Computed values

| Formula | Symmetry | System | Method | Remark | Result |
|---|---|---|---|---|---|
| KNa2BiBr6 | R3 | +0.8% biaxial strain in the (0001) plane | LDA | - | strain energy 0.290 meV per atom; mean biaxial stress (tension positive) 0.185 GPa |
| LiNbO2 | P63/mmc | +1.6% biaxial strain in the (11-20) plane | r²SCAN | - | strain energy 5.021 meV per atom; mean biaxial stress (tension positive) 5.549 GPa |
| MgAs2 | I4122 | +5.4% shear strain between [110] and [001] | r²SCAN | - | strain energy 5.937 meV per atom; τ 1.448 GPa |
| MnCoZn4 | P4/mmm | -3% uniaxial strain along [100] | PET-OMat-S (machine-learned potential) | - | strain energy 3.269 meV per atom; uniaxial stress σ (positive in tension) -2.848 GPa |
| Pb₄CdSTe₄ | R3̄m | (0001) in-plane biaxial strain of -0.8% | GGA-PBEsol | - | strain energy 0.808 meV per atom; mean biaxial stress (tension positive) -0.536 GPa |
| Cs₂Bi₂O₅ | P1 | uniaxially strained by -0.75% along [100] | r²SCAN | - | strain energy 0.311 meV per atom; uniaxial stress σ (positive in tension) -0.579 GPa |
| Al₈P₄As₃Sb | P3m1 | uniaxial [112̄0] strain of -2.25%, laterally clamped | r²SCAN | - | strain energy 5.301 meV per atom; uniaxial stress σ (positive in tension) -3.425 GPa |
| Cu3N | Pm-3m | +0.75% biaxial strain in the (001) plane | LAK | - | strain energy 0.772 meV per atom; mean biaxial stress (tension positive) 1.556 GPa |
| zinc metagermanate | Amm2 | uniaxial [010] strain of +3%, laterally clamped | LDA | - | strain energy 10.02 meV per atom; uniaxial stress σ (positive in tension) 7.711 GPa |
| GaAl₃N₃As | P3m1 | (0001) in-plane biaxial strain of -1.6% | PET-OMAD-S (machine-learned potential) | - | strain energy 3.492 meV per atom; mean biaxial stress (tension positive) -2.042 GPa |
| TeSe₂ | R3̄m | uniaxially strained by +1% along [11̄00] | LDA | - | strain energy 0.503 meV per atom; uniaxial stress σ (positive in tension) 0.605 GPa |
| Ba₃Sb₂O₈ | R3̄m | (0001) in-plane biaxial strain of +2.4% | PET-OMat-S (machine-learned potential) | - | strain energy 5.647 meV per atom; mean biaxial stress (tension positive) 1.965 GPa |
| La₂PtCu | Amm2 | (100) in-plane biaxial strain of -2.4% | MACE-MPA-0 (machine-learned potential) | - | strain energy 4.628 meV per atom; mean biaxial stress (tension positive) -1.283 GPa |
| Mn2FeGa | F-43m | -3% biaxial strain in the (001) plane, other dimensions held | HSE06 | doubtful | strain energy 14.84 meV per atom; mean biaxial stress (tension positive) -5.536 GPa |
| gamma-indium(II) selenide | R3m | uniaxial [11̄00] strain of +3%, laterally clamped | PBEsol+D3 | - | strain energy 5.691 meV per atom; uniaxial stress σ (positive in tension) 1.992 GPa |
| Ga₃BP₄ | R3m | uniaxially strained by -2% along [0001] | rVV10 | - | strain energy 4.538 meV per atom; uniaxial stress σ (positive in tension) -3.861 GPa |